Calculated properties

Calculations on Mg3CoMn6O16 (P3m1) with SevenNet-l3i5 (machine-learned potential) (remark: not the ground state) yield an arithmetic mean of the Voigt and Reuss shear moduli of 53.63 GPa, a Hill Young's modulus E_H of 141.9 GPa, a frequency of the highest optical mode at Γ in the computed cell of 666.4 cm⁻¹, an energy relative to the composition-weighted average of Mg2Mn3O8 and Co2Mn3O8 in their P63mc forms of -0.110 meV atom⁻¹, a Poisson's ratio ν_H in the Hill approximation of 0.323 and a v_L (polycrystal) of 6.918 km/s.
Calculations on Sc5AlN6 (P2/m) with PET-OMAD-S (machine-learned potential) yield an arithmetic mean of the Voigt and Reuss shear moduli of 157.9 GPa, a Hill Young's modulus E_H of 377.2 GPa, a Poisson's ratio ν_H in the Hill approximation of 0.195, a v_L (polycrystal) of 9.787 km/s, a polycrystalline transverse sound velocity of 6.027 km/s and a Θ_D (elastic) of 898.7 K.
Calculations on Gd2MnFe2 (Immm) with MACE-MPA-0 (machine-learned potential) (remark: doubtful: it relaxed to a cell whose proportions differ from the given one's by over 8%) yield an arithmetic mean of the Voigt and Reuss shear moduli of 25.11 GPa, a Hill Young's modulus E_H of 66.86 GPa, a Poisson's ratio ν_H in the Hill approximation of 0.331, a v_L (polycrystal) of 3.406 km/s, a polycrystalline transverse sound velocity of 1.711 km/s and a Θ_D (elastic) of 215.5 K.
With MACE-MPA-0 (machine-learned potential), we obtain for tetragonal YCuMnGe2 (I-4m2) an arithmetic mean of the Voigt and Reuss shear moduli of 49.12 GPa, a Hill Young's modulus E_H of 124.6 GPa, a single-crystal elastic constant C11 of 146.4 GPa, a single-crystal elastic constant C12 of 62.83 GPa, a single-crystal elastic constant C13 of 60.15 GPa and a single-crystal elastic constant C33 of 147.8 GPa.
With MACE-MPA-0 (machine-learned potential), we obtain for orthorhombic Y2Ti3MnAl4C2 (Fmmm) (remark: not the ground state) an arithmetic mean of the Voigt and Reuss shear moduli of 64.21 GPa, a Hill Young's modulus E_H of 162.4 GPa, a Poisson's ratio ν_H in the Hill approximation of 0.264, a v_L (polycrystal) of 6.856 km/s, a polycrystalline transverse sound velocity of 3.880 km/s and a Θ_D (elastic) of 504.7 K.
With PET-OMat-S (machine-learned potential), we obtain for Ti10CdIn (C2/m) an arithmetic mean of the Voigt and Reuss shear moduli of 35.08 GPa, a Hill Young's modulus E_H of 93.66 GPa, a frequency of the highest optical mode at Γ in the computed cell of 234.6 cm⁻¹, an energy relative to the composition-weighted average of Ti5In and Ti5Cd in their Cmmm forms of -0.636 meV atom⁻¹, a Poisson's ratio ν_H in the Hill approximation of 0.335 and a v_L (polycrystal) of 5.093 km/s.
Calculations on monoclinic ordered HgS0.75Te0.25 (Cm) with PET-OMat-S (machine-learned potential) yield an arithmetic mean of the Voigt and Reuss shear moduli of 12.64 GPa, a Hill Young's modulus E_H of 34.46 GPa, a Poisson's ratio ν_H in the Hill approximation of 0.363, a v_L (polycrystal) of 2.845 km/s, a polycrystalline transverse sound velocity of 1.319 km/s and a Θ_D (elastic) of 143.4 K.
Calculations on cubic CoNi3Mn4 (Im-3m) with PET-OMat-S (machine-learned potential) yield an arithmetic mean of the Voigt and Reuss shear moduli of 65.86 GPa, a Hill Young's modulus E_H of 174.3 GPa, a frequency of the highest optical mode at Γ in the computed cell of 273.5 cm⁻¹, an energy relative to the composition-weighted average of NiMn and CoMn in their Pm-3m forms of -1.672 meV atom⁻¹, a Poisson's ratio ν_H in the Hill approximation of 0.323 and a v_L (polycrystal) of 5.714 km/s.